Simulation summary

[r2SCAN+rVV10] PbH4Se (Cmcm): theoretical E_gap = 2.44 eV
[DFT-HSE06] Ba₃Pb₂B₃O₉Br (C222₁, no. 20): theoretical E_gap = 4.27 eV
[DFT-HSE06] Zn₂Ag₂TeO₆ (C2/m, no. 12): theoretical E_gap = 2.13 eV
[DFT-HSE06] Na2Li2MnO4 (C2/m): theoretical E_gap = 2.90 eV
[DFT-HSE06] C11H19ClNNbOSi (P-1): theoretical E_gap = 4.14 eV
[DFT-HSE06] FeAs₂O₆ (C2/m, no. 12): theoretical E_gap = 2.48 eV
[DFT-HSE06] barium zinc pyrovanadate (P2₁/c, no. 14): theoretical E_gap = 4.74 eV
[DFT-HSE06] SrLaAgSe3 (Pnma): theoretical E_gap = 2.16 eV
[r2SCAN+rVV10] C₇H₇N₃ (Pca2₁, no. 29): theoretical E_gap = 2.57 eV
[DFT-r2SCAN] Co₂TaY₂ (Immm, no. 71): theoretical E_gap = 0.00 eV
[DFT-HSE06] PdNiSe (Pnma, no. 62): theoretical E_gap = 0.00 eV
[DFT-HSE06] SnRh₄FeMg₂ (P4/mmm, no. 123): theoretical E_gap = 0.00 eV
[DFT-HSE06] FrInPb (P4/nmm): theoretical E_gap = 0.00 eV
[DFT-HSE06] C₄H₆Mn₂O₆ (P2₁/c, no. 14): theoretical E_gap = 4.64 eV
[DFT-HSE06] Y₃BO₃S₃ (P-1, no. 2): theoretical E_gap = 2.47 eV
[DFT-HSE06] germania (Cc, no. 9): theoretical E_gap = 5.55 eV [experimental value: GeO2 (rutile, P42/mnm): optical gap 5.35 eV (direct-allowed transition)]
[DFT-HSE06] PtGeSe (P2₁3, no. 198): theoretical E_gap = 1.10 eV
[DFT-HSE06] FeLi₃NaH₆ (R-3m, no. 166): theoretical E_gap = 3.70 eV
[DFT-r2SCAN] Zn4Si2O7(OH)2 (Cm): theoretical E_gap = 3.77 eV
[DFT-HSE06] PdMgO₃ (R3c, no. 161): theoretical E_gap = 2.14 eV
[DFT-HSE06] Ag2RuF8 (C2/m): theoretical E_gap = 0.00 eV
[r2SCAN+rVV10] WCs₃S₄ (Pnma, no. 62): theoretical E_gap = 0.26 eV
[DFT-r2SCAN] In₂Sc₂La₂O (I4/mmm, no. 139): theoretical E_gap = 0.00 eV
[DFT-HSE06] Pa₂FeS₆ (P2₁/c, no. 14): theoretical E_gap = 1.27 eV
[DFT-r2SCAN] SnGa₄ (I4/mmm, no. 139): theoretical E_gap = 0.00 eV
[DFT-HSE06] TiCr₂O₅ (C2/c, no. 15): theoretical E_gap = 3.20 eV
[DFT-HSE06] PtPm₂BaO₅ (P4/mbm, no. 127) (remark: 4f levels left out): theoretical E_gap = 3.83 eV
[DFT-r2SCAN] ScLi₃P₂ (P-3m1, no. 164): theoretical E_gap = 0.12 eV
[DFT-HSE06] C₄H₁₁BBrF₄N (P2₁/m, no. 11): theoretical E_gap = 6.67 eV
[DFT-HSE06] CoNiNa₂F₆ (P2₁/c, no. 14): theoretical E_gap = 5.11 eV
[r2SCAN+rVV10] Li3HoEr2Te6 (C2/m) (remark: 4f levels left out): theoretical E_gap = 1.27 eV
[r2SCAN+rVV10] chromium tritelluride (P-1, no. 2): theoretical E_gap = 0.00 eV [experimental value: CrTe3 (P21/c): band gap 0.9 eV (monolayer, film, approximate, MBE-grown)]